Simulation summary

r2SCAN meta-GGA run on BAs (F-43m) with C on 6.25% of the As sites (2.3×10²¹ cm⁻³), periodic array of neutral dopants, at the undoped r2SCAN lattice, no spin-orbit coupling (remark: the same calculation in HSE06 missed its lab check) finished: optical effective mass of the holes = 0.389 m_e, unscreened plasma energy = 2.85 eV
HSE06 on r²SCAN geometries run on BAs (F-43m) with Si replacing 1.56% of the As atoms (5.7×10²⁰ cm⁻³), neutral dopants in a periodic supercell, undoped r2SCAN lattice parameters, without SOC (remark: this method missed its lab check) finished: optical effective mass of the holes = 0.338 m_e, unscreened plasma energy = 1.53 eV
TASK on r²SCAN geometries run on C-doped BP (F-43m, 3.12% of P sites substituted, 1.3×10²¹ cm⁻³), neutral dopants in a periodic supercell, undoped r2SCAN lattice parameters, without SOC (remark: the same calculation in HSE06 missed its lab check) finished: optical effective mass of the holes = 0.376 m_e, unscreened plasma energy = 2.21 eV
LAK on r²SCAN+rVV10 geometries run on N-doped HfS2 (P3̅m1), 1.04% N_S, 3.1×10²⁰ cm⁻³, bulk layered material, ordered neutral dopants, lattice constants fixed at pristine r2SCAN+rVV10 values, SOC neglected (remark: the same calculation in HSE06 missed its lab check) finished: optical effective mass of the holes = 0.869 m_e, unscreened plasma energy = 0.702 eV